Computed values

the gas-phase dissociative electron attachment e⁻ + SnMe3F → SnMe3 + F⁻; PBE0-D3(BJ)//ωB97X-D3(BJ) (remark: not checked against measurements); 0 K thermochemical threshold energy: 1.96 eV
gas-phase dissociative ionization e⁻ + ZnCl(dmp) → ZnCl⁺ + dmp + 2 e⁻, dmp: 3-dimethylaminopropyl; PBE0-D3(BJ)//ωB97X-D3(BJ) (remark: not checked against measurements); 0 K thermochemical threshold energy: 12.41 eV
gas-phase dissociative ionization e⁻ + Zn(OMe)2 → Zn(OMe) + OCH3⁺ (rearranged) + 2 e⁻; r2SCAN-D4//ωB97X-D3(BJ) (remark: not checked against measurements); 0 K thermochemical threshold energy: 10.73 eV
dissociative attachment process e + CrO2F → F + CrO2⁻ in the gas phase; B2GP-PLYP-D3(BJ)//ωB97X-D3(BJ) (remark: not checked against measurements; the double hybrid and the other functionals disagree; spin-contaminated); 0 K thermochemical threshold energy: 1.15 eV
gas-phase dissociative electron attachment e⁻ + Te(NMe2)(OH) → Te(NMe2)⁻ + OH; B2GP-PLYP-D3(BJ)//ωB97X-D3(BJ) (remark: not checked against measurements); 0 K thermochemical threshold energy: 1.13 eV
dissociative (e,2e) reaction of gas-phase LaOF leading to neutral LaO and the F⁺ ion; ωB97M-V//ωB97X-D3(BJ) (remark: not checked against measurements); 0 K thermochemical threshold energy: 23.63 eV
gas-phase dissociative ionization e⁻ + nHexNH2 → CH3CH2CH2CH2CH2CH2NH + H⁺ + 2 e⁻, parent molecule: hexylamine; B2GP-PLYP-D3(BJ)//ωB97X-D3(BJ) (remark: this method's mean absolute error is over its lab check's limit); 0 K thermochemical threshold energy: 17.72 eV
dissociative attachment process e + CClI2 → I + CClI⁻ in the gas phase; ωB97M-V//ωB97X-D3(BJ) (remark: not checked against measurements); 0 K thermochemical threshold energy: -0.21 eV
the gas-phase dissociative ionization e⁻ + IrCp(CO)(OH2) → Ir(CO)(OH2) + Cp⁺ + 2 e⁻; ωB97M-V//ωB97X-D3(BJ) (remark: not checked against measurements); 0 K thermochemical threshold energy: 11.16 eV
dissociative attachment process e + SiF3(OSiH3) → F + SiF2(OSiH3)⁻ in the gas phase; PBE0-D3(BJ)//ωB97X-D3(BJ) (remark: not checked against measurements); 0 K thermochemical threshold energy: 4.65 eV
dissociative attachment process e + InO2 → O + InO⁻ in the gas phase; B2GP-PLYP-D3(BJ)//ωB97X-D3(BJ) (remark: not checked against measurements); 0 K thermochemical threshold energy: -0.04 eV
the gas-phase dissociative electron attachment e⁻ + NSi2H6 → SiH3NSiH2⁻ + H, parent molecule: disilylaminyl radical; r2SCAN-D4//ωB97X-D3(BJ) (remark: not checked against measurements); 0 K thermochemical threshold energy: 0.65 eV
gas-phase dissociative electron attachment e⁻ + AgCp → Ag + Cp⁻; PBE0-D3(BJ)//ωB97X-D3(BJ) (remark: not checked against measurements); 0 K thermochemical threshold energy: -0.30 eV
gas-phase ion-pair formation e⁻ + Hf(NH2)2(NMe2)2 → Hf(NH2)(NMe2)2⁺ + NH2⁻ + e⁻; ωB97M-V//ωB97X-D3(BJ) (remark: not checked against measurements); 0 K thermochemical threshold energy: 9.39 eV
dissociative attachment process e + RhI2 → I + RhI⁻ in the gas phase; r2SCAN-D4//ωB97X-D3(BJ) (remark: not checked against measurements; a ground state's spin is unsure); 0 K thermochemical threshold energy: 0.71 eV
the gas-phase dissociative electron attachment e⁻ + TiCpCl2 → TiCpCl⁻ + Cl; ωB97M-V//ωB97X-D3(BJ) (remark: not checked against measurements; a ground state's spin is unsure); 0 K thermochemical threshold energy: 3.89 eV